r2SCAN predicts that an O atom (bonded to 3 Ga; 2.80 Å from the defect) at an O vacancy (charge 0; the missing O was bonded to 2 Ga and 1 Zn; nearest metals Ga at 1.4 Å, Ga at 1.5 Å, Zn at 2.1 Å, Zn at 3.1 Å and Ga at 3.1 Å) in non-crystalline Ga-Zn oxide of metal composition Ga:Zn = 2:1 (remark: such values missed their lab check; a learned potential made the glass) has an oxygen-17 quadrupolar coupling C_Q of 5.63 MHz and an asymmetry parameter of the nuclear quadrupole interaction of 0.33.
r2SCAN molecular dynamics gives the recoil ejection of Hf from the surface of rearranged form of bare monoclinic HfO2(001), then modified (added HCl: 0.9 per nm²) (kick along the outward normal to the Hf atom, which has 5 Hf-O and 1 Hf-Cl bonds to the surface and lies 1.97 Å below the highest atom, 1.06 nm² cell at 0 K, one trajectory after a recoil of 17.58 eV, the departing fragment being the kicked atoms with any ligands that hung on them, less any that have broken away) (remark: may be off, as the trajectory didn't conserve energy well) an elevation gain of the departing fragment at 112.3 fs of 3.51 Å, an elevation gain of the departing fragment at 145.3 fs of 4.01 Å, an elevation gain of the departing fragment at 182.8 fs of 4.50 Å and an elevation gain of the departing fragment at 224.8 fs of 5.01 Å.
LAK on r2SCAN geometries gives heavily silicon-doped AlSb (F-43m, 1.1×10²¹ dopant atoms/cm³ on 6.25% of the aluminum sites) (periodic array of neutral dopants, at the undoped r2SCAN+rVV10 lattice, no spin-orbit coupling) (remark: not checked against measurements; its carriers are neither clearly free nor bound) a L-valley energy relative to the conduction band minimum in the undoped host of 0.216 eV and a Γ-valley energy relative to the conduction band minimum in the undoped host of 0.706 eV.
ωB97X-D3(BJ) gives the gas-phase reaction Rh(Me-amd)(CO)2 + CH3SH → Rh(CH3S)(CO)2 + HMe-amd (HMe-amd: N,N'-dimethylacetamidine, Me-amd: N,N'-dimethylacetamidinate) a r(Rh–S) for the bond formed in the first product of 2.26 Å, a first-product Mayer bond order for the newly created Rh–S bond of 0.79, a Hirshfeld charge q(Rh) in the first product of 0.16 e, a new H–N bond length in the second product of 1.00 Å and a Mayer's bond order for the new hydrogen-nitrogen bond in the second-listed product of 0.97.
r2SCAN+rVV10 predicts that one Xe atom in Si4O5N2 (amorphous) (at one cell's bottleneck, in a ring of 8 Si, 1 N and 7 O atoms, centred 1.84 Å from the nearest atom of the undisturbed glass, closest contact Xe to O 2.61 Å, at the transition state) (remark: a learned potential made the glass) has a net atomic charge on Xe (Bader) of 0.07 e, a maximum displacement d_max of any glass atom of 0.90 Å and a ΔE_strain of the amorphous host of 2.29 eV.
r2SCAN+rVV10//rev-vdW-DF2 gives the surface reaction CH3CH2OH_ads → CH2CH2OH_ads + H_ads on Ir(111) with 7.8 × 10¹⁴ cm⁻² of preadsorbed CO (1.03 nm² cell) (remark: the same calculation in rev-vdW-DF2 missed its lab check on clean surfaces' barriers; the layer rearranges into a higher form than its reference, and a lower one may exist; the barrier may be too high, as the path starts above the reactants' lowest state) an activation energy (E_a) relative to the adsorbed reactant state of 1.10 eV and a transition-state energy relative to the separately adsorbed products of 0.88 eV.
rev-vdW-DF2 predicts that the band of the bend of OH bonded to Si (mixed with the Si-O stretch of OH bonded to Si; motion of the slab's own bonds; the highest in wavenumber of 3 such; one mode per cell) at the reacting site after the step Ta-O-H* + HfCl4 → Ta-O-HfCl3* + HCl (earlier: TaCl5 binds at O-H and loses Cl as HCl, then H2O replaces the grafted group's Cl with OH, releasing HCl (four times)) on α-cristobalite SiO2(101) with 4.9 single silanols per nm² (1.6 nm² cell) (remark: not checked against measurements; the product may have lower forms) has an out-of-plane IR intensity per cell of 120 km/mol.
r2SCAN molecular dynamics predicts that the recoil ejection of AlCl from the surface of initially unterminated α-Al2O3(0001) carrying O-to-2 Cl replacements at 2.9 per nm² (kick along the outward normal to the group fragment of 1 Al and 1 Cl as a whole, which has 2 Al-O and 2 Al-Cl bonds to the surface and whose Al lies 1.64 Å below the highest atom, 1.37 nm² cell at 0 K, one trajectory after a recoil of 9.496 eV) (remark: may be off, as the trajectory didn't conserve energy well) has a potential energy change at 9.61 fs of 1.28 eV, a potential energy change at 21.25 fs of 2.41 eV, a potential energy change at 34.69 fs of 3.10 eV, a potential energy change at 48.77 fs of 4.27 eV, a potential energy change at 64.82 fs of 5.35 eV and a potential energy change at 84.37 fs of 5.15 eV.
r2SCAN gives an In atom (with a share of the trapped electrons; neighbours O at 2.18, 2.21 and 2.24 Å; nearest metal Ga at 2.66 Å; 1.88 Å from the defect) at an O vacancy holding one H (charge -1; as H on metal; the missing O was bonded to 1 In, 1 Ga and 1 Zn; nearest metals Ga at 1.6 Å, In at 1.9 Å, Zn at 1.9 Å, Ga at 3.2 Å and In at 3.5 Å) in InGaZnO4 quenched into the amorphous state at 3 K ps⁻¹ (remark: such values missed their lab check, which had only other elements; a learned potential made the glass; metals trap two of the electrons, and in HSE06 such forms are almost never as stable as charge +1; includes a lasting rearrangement of the glass; the sign means little, as η is near 1) a ¹¹⁵In NMR quadrupolar coupling parameter C_Q of -311 MHz and an asymmetry parameter of the nuclear quadrupole interaction of 0.93.
r2SCAN-D4/SMD//B3LYP-D4 predicts that the aqueous cleavage of the Si-Si bond of SiF3-SiH(SiH3)2 (a cluster model of silicon) by water (3 further explicit waters, in pure water, associative path) (remark: this method missed its lab check) has a relative free energy ΔG of the adduct INT3 at 25 °C with the separated reactants as reference of 1.5 kJ/mol, a Gibbs energy of the fourth transition state relative to the separated reactants (Si-Si breaks and 2 H transfers, 25 °C) of 69.0 kJ/mol and a free energy of the product complex with respect to the isolated reactants at 25 °C of -84.3 kJ/mol.
r2SCAN gives an O atom (bonded to 3 In and 1 Ga; to 2 In and 1 Ga without the defect; 2.74 Å from the defect) at interstitial H (charge -1; as H on metal; nearest metals Ga at 1.5 Å, Ga at 1.7 Å, Ga at 2.9 Å, In at 3.0 Å and In at 3.3 Å) in non-crystalline In-Ga oxide of metal composition In:Ga = 1:1 (remark: not checked against measurements; a learned potential made the glass; usually not the lowest form at this charge; without the cell's charged background, about 0.2 eV higher per unit of positive charge; with the core hole its sign may differ) an O 1s binding energy shift without final-state effects, relative to the O average in the defect-free film of 0.01 eV and an initial-state oxygen 1s core-electron binding energy minus that of the same atom without the defect of 0.04 eV.
r2SCAN on HSE06 geometries gives the (Y_Al + N_i) complex in 2H-AlN (charge 0, spin 1/2, about Cs symmetry, nucleus: N with 1 N at 1.34 Å, 2 Al at 1.79 to 1.91 Å and 1 Y at 2.29 Å, part of the defect and with the most spin, mean of 2 alike) (remark: in a test radical the isotropic part was over 25% off the all-electron value) an a_iso(¹⁴N) of 21.9 MHz and a nitrogen-14 anisotropic hyperfine parameter (A∥ − a)/2 of 21.0 MHz.
PBEsol gives a 6-atom Au cluster on TiN(111), with a full layer of F in the places of the next N (lowest form found, unreacted with the surface) (remark: the same calculation in r2SCAN+rVV10 missed its lab check; a larger cell may hold a lower, longer shape; an idealized termination) an E/atom above the bulk metal of 1.50 eV and a cluster binding energy per atom with respect to atoms in vacuum (> 0 if bound) of 2.24 eV.
HSE06 gives the (Ti_Si + O_i) complex in 4H-SiC (in its lowest form at each charge) (remark: not checked against measurements) a hydrostatic strain-induced shift in formation energy for charge state q = +1 at ΔV/V = -1.5%, with E_F at the valence band maximum of 311 meV, a hydrostatic strain-induced shift in formation energy for charge state q = +1 at ΔV/V = +1.5%, with E_F at the valence band maximum of -302 meV, a formation enthalpy change of the defect in charge state +1 with +2% equibiaxial strain in the (001) plane, Fermi energy at the valence-band edge of -953 meV, a change in defect formation energy at -1% strain under uniaxial stress along [100] for charge state +1, most favorable orientation, Fermi level at the VBM of 168 meV and a change in defect formation energy at +1% strain under uniaxial stress along [100] for charge state +1, most favorable orientation, Fermi level at the VBM of -227 meV.
HSE06 predicts that the (La_B + V_B) complex in cubic BAs (space group F-43m, No. 216) (in the lowest form on its migration path) (remark: not checked against measurements) has a relaxation volume for q = -3, E_F at the VBM of 28.4 Å³ and a relaxation volume (charge state -3, electron reservoir at the CBM) of 31.6 Å³.
PBE0-D3(BJ) on r2SCAN+rVV10 geometries predicts that the reaction Ta-N + HCl → Ta-Cl + H-N of one molecule with one Ta-N bond in Ta3N5 (amorphous) (at one 1.92 Å bond picked for a low transition state, with the attacked Ta bonded to 5 N, and the leaving N to 3 Ta at angles of 104° and 141° to the bond) (remark: a learned potential made the glass; the molecule falls apart with no barrier; the attacked bond doesn't fully break) has a calculated product-state energy gap of the cell at the Gamma point of 3.03 eV.